DFT results

## LuScSi2O7 [C2], neutral F interstitial, 33-atom cell, from the pure elements
DFT-LDA results
remark: doubtful: it includes the strain energy of another functional's geometry
formation energy: -0.6 eV

## PbGeCSi [R3m, rhombohedral]
PET-OMat-S (machine-learned potential) results
shear modulus (Hill average): 37.68 GPa
Young's modulus (Hill average): 95.99 GPa
elastic constant C11: 140.7 GPa
elastic constant C12: 46.75 GPa
elastic constant C13: 28.43 GPa
elastic constant C33: 148.3 GPa

## NiCoSi$_{4}$ [P4/mmm, tetragonal]
GGA-PBE results
remark: doubtful: it includes the strain energy of another functional's geometry
formation energy: -0.4 eV/atom

## ZnFe7 [Im-3m], far pair
SCAN results
density of states within about 0.4 eV of the Fermi level: 0.675 states/eV per atom
spin polarisation near the Fermi level: -44.07 %
net spin moment of the cell: 35.77 μB
largest spin moment on one atom: 2.629 μB

## cubic BiNa$_{3}$(110) slab, 8.1 Å slab
PET-MAD-S 1.6 (machine-learned potential) results
surface energy: 0.4 J/m2

## CdHgTe2 [P-4m2]
PBE+D3 results
bulk modulus: 39 GPa

## Pb2Sn2Se3S [I4/mmm]
PET-OMAD-S (machine-learned potential) results
volume: 27 Å³/atom

## Pd2Ni5 [C2/m]
PET-OMat-S (machine-learned potential) results
shear modulus (Hill average): 68.53 GPa
Young's modulus (Hill average): 183.2 GPa

## L10 AuPd
GGA-PBE results
density: 15.20 g/cm³
mean distance to the nearest neighbour: 2.860 Å
mean distance from Pd to its 12 nearest neighbours: 2.862 Å
mean distance from Au to its 12 nearest neighbours: 2.862 Å

## NiCrTe$_{2}$(010) slab [Imm2, orthorhombic], 5.7 Å slab
GGA-PBEsol results
remark: doubtful: it includes the strain energy of another functional's geometry
surface energy: 1.1 J/m2

## InScAl$_{2}$N$_{4}$ [R3m, rhombohedral], mercury incorporated on the indium sublattice, 1/4 substitution
WC results
remark: doubtful: it includes the strain energy of another functional's geometry
substitution energy: 3.3 eV

## LiNa$_{2}$N$_{3}$O$_{6}$ [Imm2, orthorhombic]
GGA-PBE results
formation energy: -0.9 eV/atom